Simulation summary

Formula, Case, Functional, Remark, Result
aqueous complexation of the [Zn(C5H7O2)(H2O)4]⁺ cation by the C5H7O2⁻ anion to produce [Zn(C5H7O2)2(H2O)2] + 2 H2O, "ligand, in any protonation state: acetylacetonate", r2SCAN-D4/SMD//B3LYP-D4 with 12 explicit outer waters, the same calculation in ωB97M-V/SMD missed its lab check; the method's mean absolute error on like measurements is 2.9 log units, decadic logarithm of the complexation constant at 25 °C 6.1
formation of [Fe(C3H2O4)2(H2O)2]²⁻ from [Fe(C3H2O4)(H2O)4] and C3H2O4²⁻ with release of 2 H2O in aqueous solution, "ligand, in any protonation state: malonate", r2SCAN-D4/SMD//B3LYP-D4 with no outer waters, the same calculation in ωB97M-V/SMD missed its lab check; the method's mean absolute error on like measurements is 10.1 log units, decadic logarithm of the complexation constant at 25 °C 10.8
the aqueous equilibrium [Ga(C2O4)2(H2O)2]⁻ + C2O4²⁻ ⇌ [Ga(C2O4)3]³⁻ + 2 H2O, "ligand, in any protonation state: oxalate", ωB97M-V/SMD//B3LYP-D4 with no outer waters, this method missed its lab check; the method's mean absolute error on like measurements is 9.3 log units, decadic logarithm of the complexation constant at 25 °C 15.4; standard Gibbs energy of reaction (ΔrG°) at 25 °C -87.7 kJ/mol
substitution of H2PO4⁻ for H2O in aqueous [Ti(H2O)6]³⁺ to form [Ti(H2PO4)(H2O)5]²⁺, "ligand, in any protonation state: phosphate", LC-ωPBE-D3(BJ)/SMD//B3LYP-D4 with no outer waters, the same calculation in ωB97M-V/SMD missed its lab check; the method's mean absolute error on like measurements is 10.4 log units, decadic logarithm of the complexation constant at 25 °C 10.0
[Pb(NH3)2(H2O)3]²⁺(aq) + NH3(aq) ⇌ [Pb(NH3)3(H2O)2]²⁺(aq) + H2O, -, r2SCAN-D4/SMD//B3LYP-D4 with 12 explicit outer waters, the same calculation in ωB97M-V/SMD missed its lab check; the method's mean absolute error on like measurements is 2.9 log units, decadic logarithm of the complexation constant at 25 °C 0.3
complex formation equilibrium [Ir(H2O)6]³⁺ + C2H8N2 ⇄ [Ir(C2H8N2)(H2O)4]³⁺ + 2 H2O in aqueous medium, "ligand, in any protonation state: ethylenediamine", LC-ωPBE-D3(BJ)/SMD//B3LYP-D4 with no outer waters, the same calculation in ωB97M-V/SMD missed its lab check; the method's mean absolute error on like measurements is 10.4 log units, decadic logarithm of the complexation constant at 25 °C 36.9
[Ge(H2O)4]²⁺ + C6H4O2²⁻ = [Ge(C6H4O2)(H2O)] + 3 H2O (aqueous), "ligand, in any protonation state: catecholate", r2SCAN-D4/SMD//B3LYP-D4 with no outer waters, the same calculation in ωB97M-V/SMD missed its lab check; the method's mean absolute error on like measurements is 10.1 log units, decadic logarithm of the complexation constant at 25 °C 51.2
the aqueous equilibrium [Mo(H2O)6]³⁺ + HPO4²⁻ ⇌ [Mo(HPO4)(H2O)5]⁺ + H2O, "ligand, in any protonation state: phosphate", ωB97M-V/SMD//B3LYP-D4 with 12 explicit outer waters, this method missed its lab check; the method's mean absolute error on like measurements is 2.5 log units, decadic logarithm of the complexation constant at 25 °C 6.7; standard Gibbs energy of reaction (ΔrG°) at 25 °C -38.3 kJ/mol
aqueous equilibrium [Ce(H2O)8]³⁺ + C2F3O2⁻ ⇌ [Ce(C2F3O2)(H2O)8]²⁺, "ligand, in any protonation state: trifluoroacetate", ωB97M-V/SMD//B3LYP-D4 with 12 explicit outer waters, this method missed its lab check; the method's mean absolute error on like measurements is 2.5 log units, decadic logarithm of the complexation constant at 25 °C 4.7; standard Gibbs energy of reaction (ΔrG°) at 25 °C -26.6 kJ/mol
reaction [Fe(C2H7NO)(H2O)4]²⁺ + C2H7NO ⇌ [Fe(C2H7NO)2(H2O)2]²⁺ + 2 H2O in aqueous solution, "ligand, in any protonation state: ethanolamine", ωB97M-V/SMD//B3LYP-D4 with 12 explicit outer waters, this method missed its lab check; the method's mean absolute error on like measurements is 2.5 log units, decadic logarithm of the complexation constant at 25 °C 0.9; standard Gibbs energy of reaction (ΔrG°) at 25 °C -5.2 kJ/mol
the aqueous equilibrium [Bi(C2H3N3)(H2O)7]³⁺ + C2H3N3 ⇌ [Bi(C2H3N3)2(H2O)6]³⁺ + H2O, "ligand, in any protonation state: 1,2,4-triazole", ωB97M-V/SMD//B3LYP-D4 with no outer waters, this method missed its lab check; the method's mean absolute error on like measurements is 9.3 log units, decadic logarithm of the complexation constant at 25 °C -0.2; standard Gibbs energy of reaction (ΔrG°) at 25 °C 1.0 kJ/mol
the aqueous equilibrium [GeCl(H2O)2]⁺ + Cl⁻ ⇌ [GeCl2(H2O)] + H2O, -, ωB97M-V/C-PCM//B3LYP-D4 with no outer waters, the same calculation in ωB97M-V/SMD missed its lab check, decadic logarithm of the complexation constant at 25 °C 11.4